Calculated properties

Within LAK on r2SCAN geometries, an O atom (bonded to 3 In and 1 Zn at 1.98 to 2.19 Å) in amorphous InGaZnO4 (a-InGaZnO4) (pristine structure from quench run 7) (remark: such values missed their lab check; a learned potential made the glass) is found to have a quadrupole coupling C_Q of ¹⁷O of -2.84 MHz.